Calculated properties

| Formula | Symmetry | System | Method | Outward relaxation of surface Ba atoms relative to the slab center [Å] |
|---|---|---|---|---|
| Ba3AgUS6 | R-3c | (11-20) surface, ending in 2 Ba over 2 S | r²SCAN+rVV10 | -0.29 |